Computed values

Formula & Space group & Case & Theory & Remark & Result \\
\hline
C4SiV16 & No. 12 & neutral vanadium vacancy (site 3 of 6), vs. pure elements, 42 atoms/cell & DFT-HSE06 & doubtful: it includes the strain energy of another functional's geometry & defect formation energy 2.24 eV \\
Mg5Y & No. 155 & neutral C at an interstitial site, 24-atom supercell & DFT-PBEsol & - & density of states N(E) averaged over approximately EF ± 0.4 eV 0.589 states/eV per atom \\
La3ScSn12 & No. 123 & neutral N at an interstitial site, vs. pure elements, 32 atoms/cell & DFT-r2SCAN & - & defect formation energy 0.22 eV \\
Cs2Ag2ZrS3Se & P1 & neutral O interstitial, 36-atom cell, from the pure elements & r2SCAN+D3(BJ) & doubtful: it includes the strain energy of another functional's geometry & defect formation energy -1.09 eV \\
Rb2OsO4 & I-42m & (101) surface, 10.2 Å film & DFT-HSE06 & - & calculated band gap Eg 2.50 eV \\
Ag2SiS3 & Cmc21 & - & PET-OMAD-S (machine-learned potential) & - & incompressibility 62 GPa \\
AlGa5N6 & No. 25 & neutral N vacancy (site 4 of 4), vs. pure elements, 48 atoms/cell & r2SCAN+D4 & - & defect formation energy 4.49 eV \\
Mo7V & No. 123 & - & DFT-r2SCAN & - & a 4.424 Å; c-axis lattice parameter 6.261 Å \\